OH-terminated α-quartz SiO<sub>2</sub>(0001) with 9.7 OH nm⁻² as geminal silanols, C atom (in C12H33N4Zr; bonded to 3 H and C; C-C 1.52 Å; one of 3 alike) of reacted Zr(NEtMe)4 (turned into C12H33N4Zr (with H from the slab, on O)), coverage 0.70 × 10¹⁴ cm⁻²
functional: r²SCAN on r²SCAN+rVV10 geometries
remark: other products may be lower
Bader atomic charge q(C) in the electronic ground state: -0.03 e
QTAIM charge of C in the presence of the core hole, including the hole's charge: -1.12 e
increase in the adsorbate's Bader electron population with the core hole (an overestimate of the charge transfer): 0.06

bare, unpassivated (0001) surface of the α polymorph of Al<sub>2</sub>O<sub>3</sub>, C atom (bonded to H, O and 2 C) of intact adsorbed AlMe2(OiPr), coverage 0.73 × 10¹⁴ cm⁻²
functional: r²SCAN on r²SCAN+rVV10 geometries
remark: at best metastable, as a reacted form is lower
Bader atomic charge q(C) in the electronic ground state: 0.52 e
QTAIM charge of C in the presence of the core hole, including the hole's charge: -0.56 e
increase in the adsorbate's Bader electron population with the core hole (an overestimate of the charge transfer): 0.12

bare Ru(0001) surface, C atom (bonded to H, 2 C and Ru; one of 5 alike) of intact adsorbed Ru(EtCp)2, coverage 0.99 × 10¹⁴ cm⁻²
functional: r²SCAN on r²SCAN+rVV10 geometries
remark: at best metastable, as a reacted form is lower
Bader atomic charge q(C) in the electronic ground state: -0.08 e
spread of initial-state C 1s binding-energy shifts over like sites (maximum minus minimum): 0.19 eV

Mo(110), with half a layer of O in threefold hollows (2×1), C atom (bonded to 3 H and Al; one of 2 alike) of intact adsorbed AlMe2(OiPr), coverage 0.89 per nm²
functional: r²SCAN on r²SCAN+rVV10 geometries
remark: at best metastable, as a reacted form is lower; the hole is probably overscreened in this small cell
QTAIM charge of C in the presence of the core hole, including the hole's charge: -1.35 e
increase in the adsorbate's Bader electron population with the core hole (an overestimate of the charge transfer): 0.25

bare Ir(111) surface, C atom (bonded to 3 H and C) of intact adsorbed EtSH, coverage 0.98 × 10¹⁴ cm⁻²
functional: r²SCAN on r²SCAN+rVV10 geometries
Bader atomic charge q(C) in the electronic ground state: 0.01 e
QTAIM charge of C in the presence of the core hole, including the hole's charge: -1.12 e
increase in the adsorbate's Bader electron population with the core hole (an overestimate of the charge transfer): 0.39

bare amorphous InGaZnO4, C atom (in C5H5Mg; bonded to H, 2 C and Mg; one of 3 alike) of reacted MgCp2 (split into C5H5Mg (on O and Zn) and C5H5 (on In)), coverage 0.86 per nm²
functional: r²SCAN on r²SCAN+rVV10 geometries
remark: one small patch, and a learned potential made the glass; other products may be lower
Bader atomic charge q(C) in the electronic ground state: -0.19 e
QTAIM charge of C in the presence of the core hole, including the hole's charge: -1.31 e
increase in the adsorbate's Bader electron population with the core hole (an overestimate of the charge transfer): 0.21
spread of initial-state C 1s binding-energy shifts over like sites (maximum minus minimum): 0.29 eV

bare Si(100), with buckled dimers (p(2×2)), C atom (bonded to 2 H and 2 C) of intact adsorbed EtCOOH, coverage 0.85 per nm²
functional: r²SCAN on r²SCAN+rVV10 geometries
Bader atomic charge q(C) in the electronic ground state: -0.02 e
QTAIM charge of C in the presence of the core hole, including the hole's charge: -1.06 e
increase in the adsorbate's Bader electron population with the core hole (an overestimate of the charge transfer): 0.28

4H-SiC in P63mc, F on C's site next to P on Si's site, 4H polytype, charge +2, on the C site with 4 Si at 1.89 Å and the Si site with 4 C at 1.89 to 1.90 Å
functional: r2SCAN meta-GGA
Bader partial charge q on one carbon atom lying 3.1 Å from the defect center: -2.71 e
Bader partial charge q on one carbon atom lying 3.3 Å from the defect center: -2.72 e
Bader partial charge q on one silicon atom lying 3.4 Å from the defect center: 2.73 e
3-atom average of the C net atomic charge (Bader) at 3.7 Å from the defect center: -2.72 e
Bader partial charge q on one silicon atom lying 4.0 Å from the defect center: 2.75 e
Bader partial charge q on one silicon atom lying 4.2 Å from the defect center: 2.74 e

TiN(111) with a mixed O/OH termination (O:OH = 2:1) filling all sites of the next N layer, C atom (in C4HF5, which has no bond to the surface; bonded to 2 C and F) of reacted hexafluorobutadiene (split into C4HF5 (with H from the slab, with no bond to the surface) and HF (with H from the slab, with no bond to the surface)), coverage 1.08 × 10¹⁴ cm⁻²
functional: r²SCAN on r²SCAN+rVV10 geometries
remark: an idealized termination; other products may be lower
Bader atomic charge q(C) in the electronic ground state: 0.80 e

gaseous 1-isopropylcyclopentadiene (iPrCpH), C atom (bonded to H and 2 C; C-C 1.35 to 1.50 Å), one molecule in free space
functional: r²SCAN on r²SCAN+rVV10 geometries
Bader atomic charge q(C) in the electronic ground state: -0.04 e
QTAIM charge of C in the presence of the core hole, including the hole's charge: -1.20 e

bare RuAl(110), C atom (bonded to O and Mo, and to 2 Ru of the surface) of intact adsorbed Mo(CO)6, coverage 1.00 per nm²
functional: r²SCAN on r²SCAN+rVV10 geometries
remark: at best metastable, as a reacted form is lower
Bader atomic charge q(C) in the electronic ground state: 0.36 e
QTAIM charge of C in the presence of the core hole, including the hole's charge: -0.31 e
increase in the adsorbate's Bader electron population with the core hole (an overestimate of the charge transfer): 1.09

β-Si<sub>3</sub>N<sub>4</sub>(0001) surface with 6.0 NH<sub>2</sub> and 6.0 NH groups per nm², C atom (in C4H11NSi; bonded to 2 H, N and C) of the adsorbed product of the step N-SiH2(NEt2)* + H → N-SiH2(NEtCHMe)* + H2 (earlier: SiH2(NEt2)2 binds at N-H and loses NEt2 as HNEt2), coverage 0.67 × 10¹⁴ cm⁻²
functional: r²SCAN on r²SCAN+rVV10 geometries
remark: the product may have lower forms
Bader atomic charge q(C) in the electronic ground state: 0.39 e
QTAIM charge of C in the presence of the core hole, including the hole's charge: -0.74 e
increase in the adsorbate's Bader electron population with the core hole (an overestimate of the charge transfer): 0.09

gaseous phenol, C atom (bonded to H and 2 C; the 2nd highest in binding energy of 3 such; one of 2 alike), one molecule in free space
functional: r²SCAN on r²SCAN+rVV10 geometries
Bader atomic charge q(C) in the electronic ground state: -0.05 e
QTAIM charge of C in the presence of the core hole, including the hole's charge: -1.25 e
spread of initial-state C 1s binding-energy shifts over like sites (maximum minus minimum): 0.16 eV

(111)-oriented CoSi<sub>2</sub> with a bare surface ending in the atomic planes Si, Co, Si, C atom (bonded to H and 2 O) of intact adsorbed HCOOH, coverage 0.91 × 10¹⁴ cm⁻²
functional: r²SCAN on r²SCAN+rVV10 geometries
remark: at best metastable, as a reacted form is lower
Bader atomic charge q(C) in the electronic ground state: 1.63 e
QTAIM charge of C in the presence of the core hole, including the hole's charge: 0.36 e
increase in the adsorbate's Bader electron population with the core hole (an overestimate of the charge transfer): 1.08

hydroxylated monoclinic HfO2(-111), with 2.3 terminal OH and 2.3 bridging OH per nm², C atom (bonded to 3 H and Hf) of intact adsorbed Hf(MeCp)2Me(OMe), coverage 0.76 per nm²
functional: r²SCAN on r²SCAN+rVV10 geometries
Bader atomic charge q(C) in the electronic ground state: -0.35 e
QTAIM charge of C in the presence of the core hole, including the hole's charge: -1.19 e
increase in the adsorbate's Bader electron population with the core hole (an overestimate of the charge transfer): 0.10

OH-terminated m-ZrO<sub>2</sub>(-111) (4.5 bridging OH nm⁻²), C atom (in C3H9Si; bonded to 3 H and Si; one of 3 alike) of the adsorbed product of the step O-H* + SiMe3(NMe2) → O-SiMe3* + HNMe2, coverage 0.75 × 10¹⁴ cm⁻²
functional: r²SCAN on r²SCAN+rVV10 geometries
remark: the product may have lower forms
Bader atomic charge q(C) in the electronic ground state: -0.77 e
QTAIM charge of C in the presence of the core hole, including the hole's charge: -1.43 e
increase in the adsorbate's Bader electron population with the core hole (an overestimate of the charge transfer): 0.10